| Formula | Space group | Functional | Bulk modulus K [GPa] |
|---|---|---|---|
| ordered In0.625Sc0.375N | #81 | SevenNet-l3i5 (machine-learned potential) | 126 |
| AlInO3 | #221 | DFT-PBEsol | 196 |
| Ge3C5 | #215 | DFT-PBEsol | 222 |
| ordered Sc0.75Al0.25N | #47 | r2SCAN+rVV10 | 225 |